1. ordered Ga0.25Al0.75P (P-43m), platinum at an interstitial site, an ordered alloy, in the growth that favours it most, with chemical potentials relative to the elements of -1.29 eV for Pt: r²SCAN with HSE06 band edges (remark: a lower state may be missing; the defect may not keep this charge in a larger cell; not checked against measurements) formation energy with Fermi level at valence band top (charge -1) 5.17 eV, formation energy with Fermi level at valence band top (charge -2) 7.85 eV